DFT results

PBEsol ΔSCF on r2SCAN+rVV10 geometries gives a surface Zn atom (bonded to 4 O; 1.4 Å below the adsorbate-free surface's top heavy atom) beside intact adsorbed SiMe3(NMe2) on ZnO(0001) (wurtzite, hydroxylated, 5.6 bridging OH/nm²) (θ = 0.92 nm⁻²) (remark: its lab check passed, but had no case like this; the slab has an unscreened polarization field; the slab's own field lowers the top's lines by roughly 0.2 eV against the substrate's; its calibration, in a metal, may not carry over; a bond of the surface opens) a BE(Zn 2p3/2) relative to E<sub>vac</sub> of the surface prior to adsorption (single-line experimental calibration) of 1024.62 eV.